Simulation summary

Calculations on B at the Σ3 (112)[1-10] symmetric tilt grain boundary in fcc Rh (one solute atom per 0.71 nm²) with DFT (r2SCAN) (remark: not checked against measurements) yield an E_seg^FS (interstitial site in bulk Rh → most stable site on either fracture surface, negative = bound) of -0.96 eV.